## HgAgAsO3 (space group Cc)
GGA-PBEsol results
electron effective mass: 2.38 electron masses